Simulation summary

- Zn2SSe(11-20) in P3m1, #156, 7.9 Å thick film: DFT-PBE ionisation energy 6.03 eV
- BaSrBi4O8, sheet: HSEsol (remark: doubtful) conduction band minimum below the vacuum level 1.87 eV
- Mn2VPO7 in Cm, #8: PET-OMat-S (machine-learned potential) cell volume per atom 12.5 A^3/atom
- Ge7Si in P3m1, #156: hybrid DFT (HSE06) calculated largest energy gap near the Fermi level 0.742 eV, calculated HOMO-LUMO energy gap ΔE_HL 0.742 eV
- Bi6Sb2Se7S5, sheet: MACE-MPA-0 (machine-learned potential) enthalpy of mixing from the two-dimensional end members Bi3SbSe6 and Bi3SbS6 of the same structure type 2.168 meV/atom
- beta-GaSe in P63/mmc, sheet, 2 layers: DFT (LDA) conduction band minimum below the vacuum level 4.37 eV; vs measured: GaSe (phase not stated): electron affinity 3.35 eV
- ZrSiO4 in Pmc21: DFT-PBEsol Γ-point frequency of the computational cell's topmost phonon branch 1096 cm^-1
- InGaAl4N6 in Cm, #8: DFT (r2SCAN) average distance between Ga and its 4 nearest neighbours 1.966 Å, average distance between In and its 4 nearest neighbours 2.113 Å
- Pb6S5Se in C2/m: DFT (r2SCAN) (remark: doubtful) hole conductivity effective mass (directional harmonic mean) 0.128 m0
- Nb3CN2 in P-6m2, neutral N vacancy, 24-atom cell: SCAN average DOS within approximately ±0.4 eV of the Fermi level 0.355 states/eV per atom
- Zr4TaC5(110) in I4/mmm, #139, 6.9 Å thick film: DFT-PBEsol average DOS within approximately ±0.2 eV of the Fermi level 0.161 states/eV per atom
- Fe4TeS7 in R3, #146: PET-OMat-S (machine-learned potential) K_0 150 GPa